Simulation summary

* slab model of the tetragonal ZrO2 (110) surface (P42/nmc, free-standing, 6 cation layers), Miller indices referred to a 3.6 × 3.6 × 5.2 Å cell, 1 H2O adsorbed per 26 Å² surface cell on each side: one-shot HSE06 on r2SCAN+rVV10 orbitals and geometries (remark: the same calculation in r2SCAN+rVV10 missed its lab check; it may have no barrier to the lower form; only metastable) surface energy (mean of both faces, relative to the crystal and free H2O at 0 K) 0.79 J/m², energy of adsorption on the initially bare film, per H2O (negative when energetically favoured) -1.651 eV
* polar o-phase (Pca21) Hf0.5Zr0.5O2 (010) film with 3 layers of metal ions and vacuum on both sides, polar axis along c, alternating Hf and Zr planes, clean surfaces: HSE06 on r2SCAN+rVV10 geometries (remark: not checked against measurements; it may have no barrier to the lower form; only metastable) surface energy (mean of both faces) 2.15 J/m², energy measured from that of the bulk P21/c monoclinic structure 1252.3 meV per cation, magnitude of the vacuum-level offset between the two faces 0.11 eV
* orthorhombic Ni2Si (space group Pnma), (011) surface, outer planes as cut: Ni2/Ni2/Si2/Si2 at depths of 0.0/0.9/1.0/1.9 Å, axes: 5.0 × 3.7 × 7.0 Å: rev-vdW-DF2 (remark: not checked against measurements) surface energy 2.41 J/m²
* freestanding (11-20)-oriented film of wurtzite ZnO (P63mc, 10 cation layers thick), 3 H2O adsorbed on each surface per 29 Å² cell: LDA on r2SCAN+rVV10 geometries (remark: the same calculation in r2SCAN+rVV10 missed its lab check) surface energy (mean of both faces, relative to the crystal and free H2O at 0 K) -1.09 J/m², energy of adsorption on the initially bare film, per H2O (negative when energetically favoured) -1.400 eV
* polar o-phase (Pca21) HfO2 (111) film with 5 layers of metal ions and vacuum on both sides, polar c axis, F⁻ adsorption on the positive face and H⁺ adsorption on the negative face, 1 of each per 45 Å² surface cell: r2SCAN+rVV10 (remark: not checked against measurements) surface energy (mean of both faces, relative to the crystal and free HF at 0 K) 1.20 J/m², relative energy (references: bulk monoclinic P21/c and free HF, 0 K) 381.5 meV per cation, E(parent bulk) − E(monoclinic P21/c bulk) 44.8 meV per cation, E(products) − E(reactants) per pair of charges put on the faces when the bare slab takes up HF -3.152 eV
* cubic NiAl (space group Pm-3m), (401) surface, miscut from aluminum-terminated (100), not reconstructed, energetically preferred edge in PBEsol at the middle of the chemical potential range, most undercoordinated atom Al with 8 neighbors, 0.5 Al atoms per period short of the bulk-plus-terrace count: r2SCAN+rVV10 on rescaled PBEsol geometries (remark: not checked against measurements) surface energy (chemical potentials midway between the pure elements' limits) 2.32 J/m²
* a free-standing (100) film of 3 cation layers cut from anatase (I41/amd) TiO2, bare: r2SCAN+rVV10 (remark: not checked against measurements; it may have no barrier to the lower form; only metastable) surface energy (mean of both faces) 1.04 J/m², ΔE above the lowest-energy configuration found for the same film 6 meV per cation, magnitude of the vacuum-level offset between the two faces 0.00 eV
* hexagonal Ti5Si3 (space group P63/mcm), (10-10) surface, outer planes as cut: Ti2/Ti2/Ti2Si2/Ti2 at depths of 0.0/0.5/2.2/3.8 Å: optB88-vdW//rev-vdW-DF2 (remark: not checked against measurements) surface energy (at mid-range chemical potentials) 3.10 J/m²
* orthorhombic IrSi (space group Pnma), (111) surface, outer planes as cut: Si/Ir/Ir/Si at depths of 0.0/0.8/1.1/1.9 Å, axes: 5.6 × 3.3 × 6.3 Å: rev-vdW-DF2 (remark: not checked against measurements; the surface reconstructs far from this termination) surface energy 2.41 J/m²
* a free-standing (0001) film of 6 cation layers cut from wurtzite (P63mc) GaN, 2×2 cell, with 3 × (OH⁻ added on the positive face and H⁺ added on the negative face) per 35 Å² cell: PBEsol on r2SCAN+rVV10 geometries (remark: not checked against measurements) surface energy (mean of both faces, relative to the crystal and free H2O at 0 K) 0.20 J/m², excess energy over bulk wurtzite (space group P63mc) and isolated H2O at 0 K 35.8 meV per cation, E(products) − E(reactants) per pair of charges put on the faces when the bare slab takes up H2O -4.223 eV
* freestanding rutile-type SnO2 (P42/mnm) nanosheet with (100) faces and a thickness of 6 cation layers, 2×1 cell of area 30 Å², 2 O on each side replaced one-for-one with NH: PBEsol on r2SCAN+rVV10 geometries (remark: not checked against measurements) surface energy (mean of both faces, relative to the crystal and free NH3 and H2O at 0 K) 1.56 J/m², energy relative to the bulk rutile (P42/mnm) phase and free NH3 and H2O at 0 K 494.9 meV per cation, substitution energy relative to the clean slab, per O replaced by NH, with NH3 as reactant and H2O as by-product (negative if exothermic) 0.282 eV